DFT results

Compound	Symmetry	System	Method	Result
ZnGaInO4	No. 160	F substituting for O (F_O) (next to 1 Ga and 3 In), 1 in 16	DFT-PBE	unit-cell edge length a 3.371 angstrom; unit cell dimension c 26.55 angstrom; average bond length at the dopant site (4 nearest neighbors) 2.315 angstrom; relative variation of the volume per atom 2.134 %
MoWTaN3	No. 156	Cl substituting for N (Cl_N) (next to 3 Mo and 3 W), 1 in 12	DFT-PBEsol	unit-cell edge length a 2.912 angstrom; unit cell dimension c 8.784 angstrom; average bond length at the dopant site (6 nearest neighbors) 2.412 angstrom; relative variation of the volume per atom 5.031 %
ZrHfO4	No. 14	-	DFT-PBEsol	unit-cell edge length a 5.807 angstrom; b 4.832 angstrom; unit cell dimension c 5.806 angstrom
Al2GaP2As	No. 156	-	DFT-PBEsol	unit-cell edge length a 3.913 angstrom; unit cell dimension c 9.579 angstrom
TiBaGe	No. 129	In substituting for Ge (In_Ge), under -1.6% of biaxial strain in the (001) plane, 25% In	DFT-PBE	unit-cell edge length a 4.244 angstrom; unit cell dimension c 10.63 angstrom; average bond length at the dopant site (4 nearest neighbors) 2.789 angstrom; relative variation of the volume per atom 0.920 %
Ga4In2P3As3	No. 1	Al substituting for In (Al_In) (next to 1 As and 3 P), 1 in 6	DFT (r2SCAN)	unit-cell edge length a 6.945 angstrom; b 6.955 angstrom; unit cell dimension c 6.963 angstrom; average bond length at the dopant site (4 nearest neighbors) 2.436 angstrom; relative variation of the volume per atom -1.198 %
SnPd2Li	No. 225	Pt substituting for Pd (Pt_Pd), 1 in 16	DFT-PBE	unit-cell edge length a 6.351 angstrom; average bond length at the dopant site (8 nearest neighbors) 2.744 angstrom; relative variation of the volume per atom 0.019 %
TiZr2HfO8	No. 3	-	DFT-PBEsol	unit-cell edge length a 5.561 angstrom; b 5.570 angstrom; unit cell dimension c 5.875 angstrom; β (conventional cell) 118.1 degrees